Simulation summary

Within rev-vdW-DF2 on r2SCAN+rVV10 geometries, single Au atom on free-standing ML 1H-WS₂ with a pair of nearest-neighbour vacant S columns (remark: the same calculation in r2SCAN+rVV10 missed its lab check) is found to have an energy relative to the free atom (at the transition state for passing through) of 0.11 eV and an energy relative to an adatom on the pristine sheet (at the transition state for passing through) of 0.93 eV.
the HF-facilitated reaction of water with Si(OH)₂F-F that breaks the Si–F bond in aqueous solution (with 3 extra explicit water molecules and 1 M etchant, via an associative route) was studied in ωB97M-V/SMD//B3LYP-D4 (remark: this method missed its lab check), where its Gibbs energy of the reactant complex relative to the separated reactants (25 °C) equals 15.3 kJ/mol, its Gibbs energy of the first transition state relative to the separated reactants (Si-O forms and H transfer, 25 °C) equals 32.9 kJ/mol, its Gibbs energy of the intermediate relative to the separated reactants (adduct, 25 °C) equals 25.0 kJ/mol, its Gibbs energy of the second transition state relative to the separated reactants (Si-F breaks and 4 H transfers, 25 °C) equals 57.2 kJ/mol and its Gibbs energy of the product complex relative to the separated reactants (25 °C) equals 38.2 kJ/mol.
N on O's site in amorphous In-Ga-Zn oxide (In:Ga:Zn = 1:2:1) (mean over sites, Fermi level at the conduction band minimum, against ½N2 and ½O2) was studied in HISS (remark: a learned potential made the glass; not checked against measurements, and a related check on crystals missed), where its formation energy (charge +1) equals 6.29 eV and its formation energy (charge -1) equals 3.45 eV.
Within r²SCAN, Cu-doped Rh Σ5 (210)[001] symmetric tilt grain boundary (fcc) (on a Rh site at a distance of 3.6 Å from the grain boundary plane, 1 solute atom per 0.81 nm² of boundary) (remark: this method missed its lab check) is found to have a segregation energy from a substitutional site in bulk Rh (negative if bound) of -0.13 eV.
alpha-Co₂Si was studied in optB88-vdW//rev-vdW-DF2 (remark: a lower electronic state may exist; only collinear orders in a small cell were searched), where its net magnetic moment per formula unit equals 0.50 μB and its largest atomic moment equals 0.34 μB.
Within one-shot HSE06 on r2SCAN+rVV10 orbitals and geometries, a substrate-free HfO₂ film with a thickness of 4 cation layers, cut parallel to the (010) plane of the polar Pca21 crystal (polar axis [001], H₂O-covered surfaces (2 H₂O/26 Å² each)) (remark: not checked against measurements) is found to have an energy relative to the bulk monoclinic (P21/c) phase and free H2O at 0 K of 43.1 meV per cation and an energy of the crystal that it was cut from relative to the bulk monoclinic (P21/c) phase of 71.9 meV per cation.
the reaction 21 AlH3(N(CH3)3)(g) + 2 RhF6(g) → Rh2Al9(s) + 12 AlF(g) + 21 N(CH3)3(g) + 63/2 H2(g) was studied in ωB97M(2) with measured sublimation enthalpies and rev-vdW-DF2's formation energy of the solid (remark: the same calculation in ωB97M-V missed its lab check), where its reaction enthalpy at 298 K equals -21.15 eV.
Within HSE06 ΔSCF on r2SCAN geometries, Br on O's site in alpha-Al2O3 in R-3c (charge +1, atom: Al with 5 O at 1.75 to 2.10 Å and 1 Br at 2.31 Å, 2.3 Å from the defect) (remark: such values missed their lab check, which had only other elements) is found to have a core-level Al 2p binding-energy shift (relative to the perfect crystal) of 0.61 eV.
Within RPBE//rev-vdW-DF2, the reaction SiCl* + H* → HCl* + Si* on Si-terminated hexagonal MoSi2(10-11) (remark: not checked against measurements) is found to have a reaction energy (each species adsorbed separately) of 1.16 eV.
Within LC-ωPBE-D3(BJ)/SMD//B3LYP-D4, the oxidation of the Si-Si bond in the silicon cluster model SiH₂(SiH₃)-SiH₃ by aqueous H₂O₂/HCl (3 extra explicit H2O, preassociated etchant at 1 mol/L, concerted oxidation) (remark: this method missed its lab check) is found to have a Gibbs energy barrier at 25 °C (largest rise from the reactants or any minimum reached first) of 165.1 kJ/mol and a log10 of the Eyring rate per bond in s⁻¹ (25 °C, 1 mol/L of preassociated etchant) of -16.1.
Within r2SCAN + Landauer transport, Si substituting for Al at the (211) twin boundary in θ-CuAl2 (2.71 solute atoms per nm²) (remark: this method missed its lab check on pure metals' clean boundaries; may include another fault beside the boundary; may not be converged) is found to have a specific resistance added to the clean boundary's of 0.049 fΩ m², a specific resistance of 0.963 fΩ m², a mean electron reflection probability of 47.8 % and a Landauer conductance per area of 0.4963 ×10¹⁵ S/m².
Within r²SCAN, an O atom (bonded to 1 In, 1 Ga and 2 Zn; 3.73 Å from the defect) at an O vacancy (charge 0; the missing O was bonded to 1 In, 1 Ga and 2 Zn; nearest metals Ga at 1.6 Å, Zn at 1.9 Å, Zn at 2.5 Å, In at 2.5 Å and Ga at 3.5 Å) in melt-quenched amorphous InGaZnO₄ (quench rate 3 K/ps) (remark: such values missed their lab check; a learned potential made the glass) is found to have a quadrupole coupling C_Q of ¹⁷O of 2.28 MHz and a field-gradient asymmetry η of 0.68.
the SiCl₃* → SiCl₂* + Cl* step on the Si-terminated PtSi(011) slab (axes b < a < c) was studied in r2SCAN+rVV10//rev-vdW-DF2 (remark: the same calculation in rev-vdW-DF2 missed its lab check), where its activation barrier from the adsorbed reactant equals 0.48 eV.
an adlayer of CH3C on N-terminated ε-TaN(10-11) (1.12 nm² cell) was studied in rev-vdW-DF2, where its work function (6.3 per nm²) equals 3.98 eV, its mean Bader charge per adsorbate (6.3 per nm²) equals -0.64 e, its work function (7.1 per nm²) equals 3.74 eV and its mean Bader charge per adsorbate (7.1 per nm²) equals -0.53 e.
The reaction CH3O3S* + H* → MeSO3H at a full inhibitor layer of methanesulfonic acid (bound by MeSO3H + OH* → CH3SO3* + H2O; 3.4 per nm²) on amorphous SiO₂ with 4.1 OH/nm² (1.45 nm² surface unit cell) was studied in optB88-vdW//r2SCAN+rVV10 (remark: r2SCAN+rVV10 missed its lab check on layers' densities and losses; one patch of a glass that a learned potential made; the slab has a lower form), where its reaction energy (to the separated products) equals 2.03 eV.
Within PBEsol, polar orthorhombic (Pca21) ZrO2 with Mg on 3.12% of the cation sites and W on 3.12% of the cation sites (stress-free, one quasi-random Zr30MgWO64 cell) (remark: not checked against measurements) is found to have a Hill bulk modulus of 196 GPa and a Hill shear modulus of 99 GPa.
the gas-phase reaction Ga(NH2)(NMe2)2 → Ga(NH2)(NMe2) + NMe2 was studied in CCSD(T)//PBE0-D3(BJ) (remark: not checked against measurements), where its bond dissociation enthalpy at 298 K equals 320.5 kJ/mol.
The etch step F2(g) → F (on a further Ge and a further Ge) + F (on the site's neighbour Ge), with the surface's Ge-Ge parted (the first reaction of F2 near the Ge-Ge dimer bond of (*Ge)2(*GeF)GeF) on germanium (100) surface in the 2×1 reconstruction with one fluorine atom at each end of every dimer (1.28 nm² supercell) was studied in r2SCAN+rVV10 (remark: not checked against measurements), where its adsorption energy before reaction (negative if bound) equals -0.28 eV and its reaction energy (from the separated reactants to the product) equals -5.64 eV.
the reaction RuO4* → RuO3* + O* on Al-terminated RuAl(100) precovered with 2.8 CH3 per nm² (1.07 nm² surface supercell) was studied in harmonic transition-state theory on RPBE//rev-vdW-DF2 (remark: the surface itself rearranges; the barrier may be too high, as the path starts above the reactants' lowest state; may be too fast, as any rise to the separated fragments isn't counted), where its log10 of the forward rate constant in s⁻¹ (200 °C) equals 4.1, its log10 of the forward rate constant in s⁻¹ (300 °C) equals 5.8 and its log10 of the forward rate constant in s⁻¹ (400 °C) equals 6.9.
Within harmonic transition-state theory on r2SCAN+rVV10//rev-vdW-DF2, the reaction Al(CH3CH(CH2)CH3)2(CH3CH(CH3)O)* → Al(CH3CH(CH2)CH3)(CH3CH(CH3)O)* + CH3CH(CH2)CH3* on Al-terminated γ-TiAl(110) (remark: the same calculation in rev-vdW-DF2 missed its lab check on barriers; the slab's lower magnetic state isn't used) is found to have a log10 of the forward rate constant in s⁻¹ (200 °C) of 11.5, a log10 of the forward rate constant in s⁻¹ (300 °C) of 11.7, a log10 of the forward rate constant in s⁻¹ (400 °C) of 11.8, a log10 of the backward rate constant in s⁻¹ (300 °C, per site at unit coverages) of 10.1 and a log10 of the reaction probability per collision from the gas (300 °C) of 0.0.
gaseous CuH(vtms)⁻ (doublet, anion of: hydrido(vinyltrimethylsilane)copper) was studied in ωB97X-D3(BJ), where its Cu-H distance (center to ligand) equals 1.558 Å, its shortest Cu-C distance (center to ligand) equals 2.063 Å, its longest Cu-C distance (center to ligand) equals 2.117 Å and its H-Cu-vtms angle equals 172 degrees.
gaseous Mo(NH2)⁻ (quintet, anion of: amidomolybdenum) was studied in r2SCAN-D4//ωB97X-D3(BJ), where its electronic energy of the septet relative to the quintet equals 0.11 eV.
TiO₂:Hf (rutile, 1 Hf_Ti in 8 f.u.) (single-domain (101) layer strained to match SnO₂ in plane, P1 symmetry, axes labeled as in ideal rutile, cell shape and volume fixed, T = 0 K) was studied in LDA (remark: the same calculation in r2SCAN+rVV10 missed its lab check; for one orientation of the dopants; the cell is polar, so this may be a frozen ferroelectric's response; undoped rutile TiO2 comes out much too soft), where its mean static permittivity equals 125, its static permittivity normal to the film equals 131, its static permittivity along a equals 97.2, its static permittivity along b equals 98.3 and its static permittivity along c equals 178.
Within PBEsol + defect scattering theory, a gallium-on-cobalt substitution (Ga_Co) in cobalt silicide (CoSi₂) in Fm3̄m, cubic (remark: not checked against measurements) is found to have a residual resistivity in the dilute limit of 3.77 μΩ cm per at.%.